Computed values

r2SCAN+rVV10 gives a Si atom (in C4H12NSi; bonded to 2 H and N, and to O of the surface) of the adsorbed product of the step O-H* + SiH2(NEt2)2 → O-SiH2(NEt2)* + HNEt2 on hydroxylated m-HfO2(-111) termination (per nm²: 2.3 terminal OH, 2.3 μ-OH, 2.3 H2O) (θ = 0.76 nm⁻²) (remark: the product may have lower forms) a minimum bond distance r_min(Si–H) of 1.47 Å, a maximum bond distance r_max(Si–H) of 1.49 Å, an internuclear distance of the silicon-nitrogen bond of 1.78 Å, a Si(adsorbate)-O(surface) bond distance of 1.61 Å and a height above the topmost non-hydrogen atom of the adsorbate-free surface of 0.9 Å.